compound  space group  system  theory  remark  result  experiment
HfZrO4  Pban  -  DFT (PBEsol)  -  average volume per atom 11 Å3/atom  -
wurtzite InN(10-10)  P63mc, No. 186  d_slab = 12.4 Å  HSEsol  -  theoretical band-gap energy 0.9 eV  bulk InN (P63mc): band gap = 0.7 eV (approximate)
MnZnOTe(11-20)  P3m1, No. 156  d_slab = 3.9 Å  DFT (PBE)  -  electron affinity 3.4 eV  -
TiCrSb2(11-20)  P-3m1, No. 164  d_slab = 4.0 Å  DFT (PBE)  -  DOS within ~0.2 eV of EF 1.101 states/eV per atom; spin polarization around the Fermi energy 43.54 %; maximum spin magnetic moment on a single atom 3.492 Bohr magnetons  -
MnP-type NiSi  Pnma, No. 62  -  DFT-LDA  doubtful: it includes the strain energy of another functional's geometry  ΔHf -0.6 eV atom⁻¹  formation enthalpy = -20.5 kcal/mol, or -0.444 eV/atom (298 K, listed as formation energy)
In2GaAs3(100)  Imm2, No. 44  d_slab = 6.4 Å  DFT (PBE)  -  valence band maximum below the vacuum level 4.9 eV  -
CrTaO4(110)  I41md, No. 109  d_slab = 7.0 Å  DFT (PBEsol)  -  electron affinity 5.3 eV  -
ZrTaN2  P-6m2, No. 187  -  DFT (PBEsol)  -  lattice parameter a 3.038 Å; c-axis length 5.529 Å  -